According to PBE0-D3(BJ)//ωB97X-D3(BJ), the O⁻/MoO₂Cl₂(thf) DEA channel (gas phase, MoOCl₂(thf) as the neutral fragment) (thf: tetrahydrofuran) (remark: not checked against measurements; a ground state's spin is unsure) has a thermochemical threshold at 0 K of 4.02 eV.
According to DD-PBE0 on HSE06 geometries, the complex formed by substitutional Nb on the Hf site and substitutional F on the O site in m-hafnium oxide (charge -1, spin 1/2, on the O site with 3 Hf at a mean 2.08 Å, about C1 symmetry, nucleus: Hf with 7 O at 2.04 to 2.29 Å, 3.31 Å from the atom with the most spin) (remark: this charge is never the stable one) has an integrated spin magnetization in the atom's Voronoi volume of -0.004 electrons.
At the harmonic transition-state theory on r²SCAN+rVV10//rev-vdW-DF2 level, the reaction Ru(acac)2(CO)2* → Ru(CH3C(O)CHC(CH2)O)(acac)(CO)2* + H* on Ru(10-15) precovered with 4.1 CH3 per nm² (1.69 nm² cell, acac: acetylacetonate) (remark: the same calculation in rev-vdW-DF2 missed its lab check on clean surfaces' barriers; may be too fast, as any rise to the separated fragments isn't counted) shows a log10 k_f(200 °C) in s⁻¹ of 6.1, a log10 k_f(300 °C) in s⁻¹ of 7.2 and a log10 k_f(400 °C) in s⁻¹ of 7.9.
According to LAK on r²SCAN geometries, a Zn atom (neighbours O at 1.91, 1.94 and 2.03 Å; H at 1.65 Å; nearest metal Zn at 2.86 Å; 1.65 Å from the defect) at interstitial H (charge -1; as H on metal; nearest metals Zn at 1.7 Å, Zn at 1.7 Å, Zn at 2.1 Å, Zn at 2.6 Å and In at 3.1 Å) in amorphous In-Zn mixed oxide with a molar In-to-Zn ratio of 1:5 (remark: such values missed their lab check; a learned potential made the glass; usually not the lowest form at this charge) has a zinc-67 quadrupolar coupling C_Q of -18.2 MHz and a quadrupole asymmetry parameter η of 0.62.
At the HSE06+rVV10 on r²SCAN+rVV10 geometries level, one Zr atom on substrate-free monolayer 1H-WS₂ with an isolated O_S point defect in the top S sublayer (adsorbed from above, 81-atom sheet supercell) shows a top filled electronic level, measured from the vacuum level on the side where the atom sits of -4.25 eV and an E_LUMO − E_vac (atom side) of -3.51 eV.
At the HSE06 on r²SCAN geometries level, InAlP2 (P-4m2) with Si on 12.5% of the In sites (1.4×10²¹ cm⁻³) (ordered alloy, periodic array of neutral dopants, at the undoped r2SCAN lattice, no spin-orbit coupling) (remark: this method missed its lab check) shows a calculated carrier-induced bandgap shift at matched electron density (undoped host, uniform neutralising background) of -0.070 eV.
According to RPBE on r²SCAN geometries, Li substituted at the Zr position in non-crystalline ZrB₂ (sample mean, one value per site) (remark: not checked against measurements; a learned potential made the glass; sites were chosen for an easy hop of the host's atom) has a dopant–vacancy pair binding energy, adjacent Zr vacancy, positive if attractive of 0.09 eV, an E_m (hop into adjacent Zr vacancy) of 0.26 eV and a vacancy-hop activation energy relative to Zr self-diffusion (migration barrier difference minus binding energy) of -1.16 eV.
According to DD-PBE0 on HSE06 geometries, Ga on Al's site next to Mg on Al's site in alpha-Al2O3 (space group R-3c) (charge 0, spin 1/2, about C1 symmetry, nucleus: Al with 6 O at 1.83 to 2.01 Å, 1.84 Å from the atom with the most spin) (remark: the isotropic part lacks core polarization) has an a_iso(²⁷Al) of -25.7 MHz and a ²⁷Al anisotropic hyperfine constant b (A∥ = a + 2b) of 1.16 MHz.
According to r2SCAN meta-GGA, O at an interstitial site in amorphous In-Zn oxide (In:Zn = 1:3 at. ratio) (charge -2, as an oxide ion, with O bonded to Zn at 1.96 Å, Zn at 2.00 Å, Zn at 2.01 Å, Zn at 2.02 Å) (remark: a learned potential made the glass) has an ω_max of the defect (harmonic, host fixed) of 486 1/cm and a Bader charge of that O of -1.28 e.
At the r²SCAN+rVV10 level, yttrium-doped Hf₀.₅Zr₀.₅O₂, antipolar orthorhombic phase (Pbca), 12.5% of cation sites doped, 3.12% of oxygen sites vacant as compensation (Hf₁₄Zr₁₄Y₄O₆₂ SQS supercell, one configuration, matched to the polar phase's (111) plane at +2% biaxial strain, own lowest-energy orientation) shows an effective CN of O of 3.4 and an average first-shell bond length of O of 2.155 Å.
According to HSE06 ΔSCF on r²SCAN geometries, a Zn atom (neighbours O at 1.86, 1.93, 2.05 and 2.08 Å; nearest metal In at 2.84 Å; 2.71 Å from the defect) at an O vacancy (charge +2; the missing O was bonded to 2 Ga and 2 Zn; nearest metals Ga at 1.7 Å, Zn at 2.1 Å, Ga at 2.5 Å, Zn at 2.7 Å and Ga at 3.1 Å) in amorphous InGaZnO4 of low density (4.75 g/cm³) (remark: not checked against measurements; a learned potential made the glass; includes a lasting rearrangement of the glass; without the cell's charged background, about 0.2 eV higher per unit of positive charge) has a Zn 2p binding energy relative to the average for zinc in the defect-free film of 0.27 eV.
According to PBEsol on r²SCAN geometries, substitutional Ta on the Mo site in MoN (molybdenum mononitride) (space group Pnma) (remark: not checked against measurements; the perfect host can distort, which makes this less sure) has a Ta impurity formation energy, referenced to bulk Ta and bulk Mo of -1.07 eV.
At the r²SCAN-D4//ωB97X-D3(BJ) level, gaseous MnCp(CO)(NH3) (name: ammine(carbonyl)(cyclopentadienyl)manganese) (remark: not checked against measurements; a ground state's spin is unsure) shows an adiabatic ionization energy of 6.08 eV and an adiabatic electron affinity (anion is a weakly bound complex of fragments) of 0.38 eV.
At the rev-vdW-DF2//r²SCAN+rVV10 level, the reaction SiH3* + H* → SiH2* + H2(g) (elimination from an adsorbed fragment; the group's H leaves with the other site's H) at the two atoms of one dimer (Si-SiH3 and Si-H) on 3C-SiC(001)-2x1, H-covered except at the site (lateral cell area of 1.52 nm²) (remark: not checked against measurements) shows a ΔE_rxn (separated products, best site found) of 1.77 eV.
At the DD-RSH-CAM level, Se on O's site in MgAl2O4 spinel (space group Fd-3m) (remark: a further charge may be stable) shows an upper limit of the stable charge-state range of 4 e and a lowest stable net charge of 0.00 e.
According to r2SCAN meta-GGA, an extra Pt atom in amorphous Si3N4 (charge 0, mean over cells) (remark: a learned potential made the glass) has a Pt Bader charge, transition-state configuration of migration of -0.44 e, a total magnetic moment at the transition state of migration of 0.0 μB, a nearest-neighbor distance of Pt at the transition state of migration of 2.08 Å and an E_strain of the glass (transition state of migration) of 2.50 eV.
At the r2SCAN meta-GGA level, the Mn-Mn pair (Mn on Ir's site) in Ir (space group Fm-3m) (108-site supercell, 4.72 Å apart, on lattice sites 4.72 Å apart, sharing 2 host neighbours, antiparallel moments) (remark: not checked against measurements) shows an energy of another magnetic state above this one, with parallel moments of 0.017 eV.
According to harmonic transition-state theory on RPBE//rev-vdW-DF2, the reaction Al(N(CH3)2)(Cp)* → Al(N(CH3)2)* + (Cp)* on Al-terminated Ni2Al3(10-11) has a log10 k_f(200 °C) in s⁻¹ of 7.6, a log10 k_f(300 °C) in s⁻¹ of 8.6, a log10 k_f(400 °C) in s⁻¹ of 9.4 and a common logarithm of the rate constant of the back reaction in s⁻¹ per site, at 300 °C and unit coverages of 6.1.
According to HSE06 hybrid DFT, substitutional Ru on the C site in Si₂CN₄ (silicon carbodiimide nitride) (space group Aea2) has a ZPL of the conduction-band-to-defect transition (initial charge state 0) of 2.95 eV, a lattice relaxation energy for electron capture by the 0 charge state of 1.40 eV, a ⟨ħω⟩ (e⁻ capture, initial q = 0) of 57 meV, a lower bound on the HR factor for electron capture at charge 0 of 24.7, a classical barrier for nonradiative electron capture in the 0 charge state of 0.43 eV and an emission maximum assuming radiative electron capture by a center of charge 0 of 1.55 eV.
According to LDA on r²SCAN+rVV10 geometries, a free-standing (-111) film of 6 cation layers cut from monoclinic (P21/c) Hf0.5Zr0.5O2 (Hf and Zr in alternate planes, with 2 H2O taken up on each face, doped with 2 Gd for Hf and 1 O vacancy per 44 Å² cell, dopants in the middle layers) (remark: not checked against measurements) has a solution energy relative to bixbyite Gd₂O₃ and monoclinic HfO₂ of 0.600 eV per Gd.
At the LAK on r²SCAN geometries level, beryllium-doped BAs (F-43m) with a dopant concentration of 5.7×10²⁰ atoms/cm³ (1.56% of the boron replaced) (neutral dopants in a periodic supercell, undoped r2SCAN lattice parameters, without SOC) (remark: not checked against measurements) shows a free holes per dopant of 1.
At the r2SCAN meta-GGA level, a Zn atom (bonded to 4 O; 2.69 Å from the defect) at interstitial H (charge +1; as a hydroxyl; nearest metals Ga at 2.5 Å, Zn at 2.6 Å, Zn at 2.7 Å, Ga at 2.8 Å and Zn at 3.0 Å) in amorphous Ga-Zn mixed oxide with a molar Ga-to-Zn ratio of 1:2 (remark: not checked against measurements; a learned potential made the glass; includes a lasting rearrangement of the glass; without the cell's charged background, about 0.2 eV higher per unit of positive charge; with the core hole its sign may differ) shows an initial-state chemical shift of the Zn 1s binding energy from its mean in the defect-free film of 0.06 eV and an initial-state contribution to the Zn 1s binding energy shift, referenced to the same atom with no defect present of 0.05 eV.
According to r²SCAN+rVV10, the band of the antisymmetric deformation of CH3 bonded to Si (6 modes per cell) at the reacting site after the step SiMe3Cl → SiMe3* + Cl* on bare TiN(100) surface with no adsorbates (A_cell = 1.2 nm²) (remark: not checked against measurements; the product may have lower forms) has an IR intensity per cell from the dynamic dipole normal to the surface of 4.4 km/mol.
At the RPBE//rev-vdW-DF2 level, the reaction Co(tmeda)Cl2* → Co(tmeda)Cl* + Cl* on Si-terminated CoSi2(111) precovered with 5.4 CH3 per nm² (1.49 nm² cell, tmeda: tetramethylethylenediamine) (remark: the surface itself rearranges; the barrier may be too low, as DFT didn't follow the whole path; the clean surface was searched harder than the layer; the top lies below the separated reactants or products) shows a transition-state destabilisation relative to the clean surface, both energies referenced to the gas (positive = less stable) of 0.22 eV.